Calculated properties

HSE06 gives Ba2Fe3O7 (space group I-4, #82) a calculated lowest direct bandgap of 3.57 eV.

HSE06 gives Cu5FO4 (space group P-1, #2) a largest site-resolved magnetic moment of 0.72 μB, a magnetization of 0.00 T and an E(lowest non-FM order) − E(FM) of -15 meV per magnetic atom.

r2SCAN+rVV10 gives F7GaGe (space group P-1, #2) a net spin moment of 0.00 Bohr magnetons per atom.

r2SCAN predicts that Be9Ir2W (space group Pmmn, #59) has an atomic volume of 9.5 Å^3/atom.

r2SCAN gives Ba8Cr4Ge2Hf5O20Sc2V2 (space group P4/mmm, #123) a compression modulus of 121 GPa.

HSE06 gives Ba4Fe4K2O17Sn3 (space group R32, #155) a calculated lowest direct bandgap of 2.86 eV, a density of 4.93 g/cm³ and a decomposition energy (negative if stable) of 61 meV per atom.

r2SCAN predicts that a (311)-oriented Fe2Ta surface (space group Fd-3m, #227) has a workfunction of 4.32 eV.

HSE06 predicts that MgSiO3 (space group Pmma) has a calculated lowest direct bandgap of 6.59 eV. Experimentally, MgSiO3 (enstatite, Pbca) has a band gap of 8.8 eV (300 K, normal-incidence specular reflectance).